First-principles data

At the rev-vdW-DF2 level, Ta–Br bond cleavage in TaBr* on Al-terminated Al3Ta(110) precovered to 9.3 C per nm² (simulation cell of 1.4 nm² in the surface plane) (remark: the layer has a lower arrangement that the search missed; the surface itself rearranges; the search may have missed a lower arrangement of the layer; may include a further rebuilding of the surface) shows a Ta-Br distance in the transition state (breaking bond) of 4.05 Å, a magnitude of the transition state's imaginary frequency (rigid slab) of 28 cm-1, a net Bader charge on the adsorbate in the transition state of 0.66 e and a zero-point correction to the forward barrier of -0.01 eV.